Simulation summary

With r²SCAN+rVV10, we obtain for the (110) surface of tetragonal Ge2C (I41/amd) (11.0 Å film) a density of states N(E) averaged over approximately EF ± 0.2 eV of 0.256 states/eV per atom.
Calculations on a (10-10) film of RuB (about 12 Å thick, with Ga for the outermost B) with GGA-PBEsol yield a density of states N(E) averaged over approximately EF ± 0.2 eV of 0.484 states/eV per atom.
Calculations on a (110) film of Y5PdTe4 (about 13 Å thick (on the ordered crystal's own axes)) with HSE yield a density of states N(E) averaged over approximately EF ± 0.2 eV of 0.641 states/eV per atom.
Calculations on the (110) surface of cubic MgYPdAu (F-43m) (4.8 Å film) with r²SCAN yield a density of states N(E) averaged over approximately EF ± 0.2 eV of 0.542 states/eV per atom.
With r²SCAN, we obtain for the (001) surface of monoclinic RbCuTe3 (C2/c) (15.4 Å film) a density of states N(E) averaged over approximately EF ± 0.2 eV of 0.359 states/eV per atom.
With HSE, we obtain for the (110) surface of tetragonal V4W3Mn (P4/mmm) (6.4 Å film) a density of states N(E) averaged over approximately EF ± 0.2 eV of 0.802 states/eV per atom.
With r²SCAN+D3(BJ)-ATM, we obtain for the (110) surface of orthorhombic ScHfAg (Pnma) (8.5 Å film) a density of states N(E) averaged over approximately EF ± 0.2 eV of 0.860 states/eV per atom.
With r²SCAN+D4, we obtain for the (10-11) surface of rhombohedral Ag7In6 (R-3m) (9.6 Å film) a density of states N(E) averaged over approximately EF ± 0.2 eV of 0.312 states/eV per atom.
With r²SCAN, we obtain for a (100) film of Nb2In5 (about 10 Å thick, with Ga for the outermost In) a density of states N(E) averaged over approximately EF ± 0.2 eV of 0.709 states/eV per atom.
Calculations on the (010) surface of orthorhombic Ba3Au3Ag2 (Cmcm) (11.6 Å film) with LDA yield a density of states N(E) averaged over approximately EF ± 0.2 eV of 0.435 states/eV per atom.
Calculations on the (10-10) surface of rhombohedral ordered InP0.25As0.75 (R-3m) (5.7 Å film) with r²SCAN yield a density of states N(E) averaged over approximately EF ± 0.2 eV of 0.288 states/eV per atom.
Calculations on the (010) surface of Sc2CoSi2 (C2/m) (3.9 Å film) with r²SCAN yield a density of states N(E) averaged over approximately EF ± 0.2 eV of 0.881 states/eV per atom.
With HISS, we obtain for a (100) film of Cu5Zn2Al (about 7 Å thick ({110} on the underlying tetragonal axes), with Sn for the outermost Al) (remark: doubtful) a density of states N(E) averaged over approximately EF ± 0.2 eV of 0.261 states/eV per atom.
Calculations on the (110) surface of tetragonal HfNbIn (I4mm) (17.5 Å film) with r²SCAN yield a density of states N(E) averaged over approximately EF ± 0.2 eV of 1.223 states/eV per atom.
Calculations on the (10-10) surface of hexagonal SrMgAl4 (P6/mmm) (4.0 Å film) with r²SCAN+SOC (remark: doubtful) yield a density of states N(E) averaged over approximately EF ± 0.2 eV of 0.374 states/eV per atom.
With MS-PBEl, we obtain for the (10-11) surface of hexagonal yttrium disilicide (YSi2) (P6/mmm) (15.7 Å film) a density of states N(E) averaged over approximately EF ± 0.2 eV of 0.516 states/eV per atom.
Calculations on cubic AgTeF6 (Fm-3m) with r²SCAN+SOC yield a density of states N(E) averaged over approximately EF ± 0.2 eV of 0.175 states/eV per atom.
Calculations on the (10-11) surface of LaY4Al2 (R-3m) (9.0 Å film) with r²SCAN yield a density of states N(E) averaged over approximately EF ± 0.2 eV of 1.115 states/eV per atom.
With GGA-PBEsol, we obtain for the (100) surface of tetragonal Ba4Sr4Ca5 (I4/m) (7.4 Å film) a density of states N(E) averaged over approximately EF ± 0.2 eV of 1.359 states/eV per atom.
Calculations on orthorhombic MgZr3Pt2PdAl2 (Amm2) with optPBE-vdW yield a density of states N(E) averaged over approximately EF ± 0.2 eV of 0.563 states/eV per atom.
With HSE, we obtain for tetragonal Ag4CuZn5 (P4/mmm) a density of states N(E) averaged over approximately EF ± 0.2 eV of 0.220 states/eV per atom.
With r²SCAN, we obtain for the (110) surface of tetragonal La3Zn2Al (P4/mmm) (10.4 Å film) a density of states N(E) averaged over approximately EF ± 0.2 eV of 0.848 states/eV per atom.
With r²SCAN, we obtain for the (11-20) surface of rhombohedral LaRuCo2 (R3m) (4.1 Å film) a density of states N(E) averaged over approximately EF ± 0.2 eV of 0.661 states/eV per atom, an electron spin polarization in an energy window around EF of -28.90 % and a maximum local spin moment of 2.071 μB.
Calculations on the (10-10) surface of rhombohedral PtPd2Au (R-3m) (8.0 Å film) with HSE12s yield a density of states N(E) averaged over approximately EF ± 0.2 eV of 0.765 states/eV per atom.